Calculated properties

r2SCAN run on intermetallic BaMg2Au4Zn [R-3m, no. 166] finished: real part of the dielectric constant at a wavelength of 633 nm = -11, ε″(633 nm) = 25
r²SCAN+rVV10 run on TiTeSe [P2/m, no. 10] finished: real part of the dielectric constant at a wavelength of 633 nm = 3.4, ε″(633 nm) = 9.6
r2SCAN run on nickel zinc boride (Ni20Zn3B6) [Fm-3m, no. 225] finished: real part of the dielectric constant at a wavelength of 633 nm = -8.7, ε″(633 nm) = 18
r2SCAN run on indium chromium sulfide (InCr2S4) [Fd-3m, no. 227] finished: real part of the dielectric constant at a wavelength of 633 nm = 6.7, ε″(633 nm) = 2.4
r2SCAN run on YSc5Rh4 [P4/mmm] finished: real part of the dielectric constant at a wavelength of 633 nm = -4.0, ε″(633 nm) = 12
r2SCAN run on intermetallic La6In5Bi [Immm, no. 71] finished: real part of the dielectric constant at a wavelength of 633 nm = -5.2, ε″(633 nm) = 24
r2SCAN run on intermetallic Mg2AgGa2 [P4/mbm, no. 127] finished: real part of the dielectric constant at a wavelength of 633 nm = -14, ε″(633 nm) = 32
r2SCAN run on intermetallic CaLa2Ir2 [P4/mbm, no. 127] finished: real part of the dielectric constant at a wavelength of 633 nm = 0.73, ε″(633 nm) = 23
r2SCAN run on Ti2RhPd [P4/mmm] finished: real part of the dielectric constant at a wavelength of 633 nm = -4.1, ε″(633 nm) = 17
r2SCAN run on Y6SiAs2Se3 [C2/m, no. 12] finished: real part of the dielectric constant at a wavelength of 633 nm = 5.6, ε″(633 nm) = 6.1
r2SCAN run on intermetallic Ti4Ir5Zn [P4/mmm, no. 123] finished: real part of the dielectric constant at a wavelength of 633 nm = 9.9, ε″(633 nm) = 26
r2SCAN run on intermetallic W7Cr [R-3m, no. 166] finished: real part of the dielectric constant at a wavelength of 633 nm = 3.6, ε″(633 nm) = 28
r2SCAN run on intermetallic Ti2Rh5Au [Pbam, no. 55] finished: real part of the dielectric constant at a wavelength of 633 nm = 3.6, ε″(633 nm) = 43
r2SCAN run on ScMgIr2 [P4/mmm] finished: real part of the dielectric constant at a wavelength of 633 nm = -1.0, ε″(633 nm) = 20
r2SCAN run on VFeIr2 [P4/mmm] finished: real part of the dielectric constant at a wavelength of 633 nm = 9.1, ε″(633 nm) = 41
r2SCAN run on barium copper tin antimonide (Ba2Cu4SnSb3) [P-4m2, no. 115] finished: real part of the dielectric constant at a wavelength of 633 nm = 6.2, ε″(633 nm) = 7.9